First-principles data

crystal  theory  remark  result
a-Ge$_{49}$Sb$_{18}$Se$_{33}$  r2SCAN+rVV10  a learned potential made the glass  density 5.142 g/cc; Young's modulus (Y) 38.6 GPa; average atomic coordination 3.24; mean bond length 2.557 Å; formation energy relative to the pure elements -0.00995 eV atom⁻¹
amorphous 52.5ZnO·38.3SnO$_2$·9.3Ga$_2$O$_3$  r2SCAN+rVV10  a learned potential made the glass  density 5.969 g/cc; Young's modulus (Y) 106 GPa; mean coordination of the cations 4.87; mean bond length 2.004 Å; formation energy relative to the pure elements -1.73 eV atom⁻¹
amorphous Zn60Al40 oxide  r2SCAN+rVV10  a learned potential made the glass  density 4.447 g/cc; Young's modulus (Y) 109 GPa; mean coordination of the cations 4.26; mean bond length 1.905 Å; formation energy relative to the pure elements -2.31 eV atom⁻¹
a-Ge$_{44}$Sb$_6$Te$_{29}$Se$_{21}$  r2SCAN+rVV10  a learned potential made the glass  density 5.226 g/cc; Young's modulus (Y) 28.6 GPa; average atomic coordination 2.94; mean bond length 2.616 Å; formation energy relative to the pure elements -0.0143 eV atom⁻¹
amorphous 58.2ZrO$_2$·19.9Al$_2$O$_3$·14.2La$_2$O$_3$·7.8Nb$_2$O$_5$  r2SCAN+rVV10  a learned potential made the glass  density 5.071 g/cc; Young's modulus (Y) 114 GPa; mean coordination of the cations 6.01; mean bond length 2.148 Å; formation energy relative to the pure elements -3.48 eV atom⁻¹
a-Ge$_{31}$Te$_{28}$Se$_{22}$S$_{19}$  r2SCAN+rVV10  a learned potential made the glass  density 4.342 g/cc; Young's modulus (Y) 18.1 GPa; average atomic coordination 2.62; mean bond length 2.442 Å; formation energy relative to the pure elements -0.122 eV atom⁻¹
amorphous 78.8TiO$_2$·21.2Nb$_2$O$_5$  r2SCAN+rVV10  a learned potential made the glass  density 4.165 g/cc; Young's modulus (Y) 99.5 GPa; mean coordination of the cations 5.64; mean bond length 1.950 Å; formation energy relative to the pure elements -3.11 eV atom⁻¹
Co$_{53}$Fe$_{27}$Zr$_{14}$Si$_6$ amorphous alloy  r2SCAN  a learned potential made the glass  density 7.898 g/cc; average atomic coordination 12.5; mean bond length 2.630 Å; formation energy relative to the pure elements -0.0638 eV atom⁻¹
amorphous Ga42Si29Zn29 oxide  r2SCAN+rVV10  a learned potential made the glass  density 4.232 g/cc; Young's modulus (Y) 84.4 GPa; mean coordination of the cations 4.27; mean bond length 1.844 Å; formation energy relative to the pure elements -2.21 eV atom⁻¹
a-Si$_{0.48}$Al$_{0.37}$Zr$_{0.15}$O$_{1.044}$N$_{0.514}$  r2SCAN+rVV10  a learned potential made the glass  density 3.318 g/cc; Young's modulus (Y) 143 GPa; mean coordination of the cations 4.42; mean bond length 1.834 Å; formation energy relative to the pure elements -2.45 eV atom⁻¹
amorphous 59.5HfO$_2$·12.5Al$_2$O$_3$·21.4SiO$_2$·6.5Nb$_2$O$_5$  r2SCAN+rVV10  a learned potential made the glass  density 6.498 g/cc; Young's modulus (Y) 124 GPa; mean coordination of the cations 5.43; mean bond length 1.973 Å; formation energy relative to the pure elements -3.37 eV atom⁻¹
Ti$_{35}$Zr$_{30}$B$_{35}$ amorphous alloy  r2SCAN  a learned potential made the glass  density 5.335 g/cc; average atomic coordination 11.3; mean bond length 2.745 Å; formation energy relative to the pure elements -0.292 eV atom⁻¹
amorphous Si70Zn24Al6 oxide  r2SCAN+rVV10  a learned potential made the glass  density 2.745 g/cc; Young's modulus (Y) 58.3 GPa; mean coordination of the cations 3.98; mean bond length 1.711 Å; formation energy relative to the pure elements -2.72 eV atom⁻¹
a-Si$_{0.94}$Al$_{0.06}$O$_{0.08}$N$_{1.26}$  r2SCAN+rVV10  a learned potential made the glass  density 3.033 g/cc; Young's modulus (Y) 254 GPa; mean coordination of the cations 4.02; mean bond length 1.744 Å; formation energy relative to the pure elements -1.20 eV atom⁻¹
amorphous Si84P9B7 oxide  r2SCAN+rVV10  a learned potential made the glass  density 2.232 g/cc; Young's modulus (Y) 61.2 GPa; mean coordination of the cations 3.93; mean bond length 1.601 Å; formation energy relative to the pure elements -2.87 eV atom⁻¹
amorphous 42.9Al$_2$O$_3$·48.6MgO·8.6ZrO$_2$  r2SCAN+rVV10  a learned potential made the glass  density 3.247 g/cc; Young's modulus (Y) 139 GPa; mean coordination of the cations 4.66; mean bond length 1.902 Å; formation energy relative to the pure elements -3.17 eV atom⁻¹
a-Hf$_{0.94}$Si$_{0.06}$O$_{1.172}$N$_{0.552}$  r2SCAN+rVV10  a learned potential made the glass  density 9.244 g/cc; Young's modulus (Y) 139 GPa; mean coordination of the cations 5.83; mean bond length 2.104 Å; formation energy relative to the pure elements -2.98 eV atom⁻¹
a-(Al$_2$O$_3$)$_{0.681}$(HfO$_2$)$_{0.319}$  r2SCAN+rVV10  a learned potential made the glass  density 4.721 g/cc; Young's modulus (Y) 162 GPa; mean coordination of the cations 4.99; mean bond length 1.885 Å; formation energy relative to the pure elements -3.34 eV atom⁻¹
amorphous Hf64Mg36 oxide  r2SCAN+rVV10  a learned potential made the glass  density 7.686 g/cc; Young's modulus (Y) 142 GPa; mean coordination of the cations 5.73; mean bond length 2.074 Å; formation energy relative to the pure elements -3.50 eV atom⁻¹
amorphous Ta40Zr39La21 oxide  r2SCAN+rVV10  a learned potential made the glass  density 6.735 g/cc; Young's modulus (Y) 106 GPa; mean coordination of the cations 6.34; mean bond length 2.163 Å; formation energy relative to the pure elements -3.44 eV atom⁻¹
amorphous Si68Ca32 oxynitride with 60% N  r2SCAN+rVV10  a learned potential made the glass  density 2.939 g/cc; Young's modulus (Y) 134 GPa; mean coordination of the cations 4.69; mean bond length 2.028 Å; formation energy relative to the pure elements -1.98 eV atom⁻¹
amorphous 67.1SiO$_2$·19Al$_2$O$_3$·7.6La$_2$O$_3$·6.3TiO$_2$  r2SCAN+rVV10  a learned potential made the glass  density 3.103 g/cc; Young's modulus (Y) 79.3 GPa; mean coordination of the cations 4.44; mean bond length 1.850 Å; formation energy relative to the pure elements -3.15 eV atom⁻¹
amorphous 39.9La$_2$O$_3$·60.1TiO$_2$  r2SCAN+rVV10  a learned potential made the glass  density 5.450 g/cc; Young's modulus (Y) 95.4 GPa; mean coordination of the cations 6.50; mean bond length 2.302 Å; formation energy relative to the pure elements -3.63 eV atom⁻¹
amorphous Zr78Ti15Si7 oxide  r2SCAN+rVV10  a learned potential made the glass  density 5.057 g/cc; Young's modulus (Y) 136 GPa; mean coordination of the cations 6.21; mean bond length 2.083 Å; formation energy relative to the pure elements -3.56 eV atom⁻¹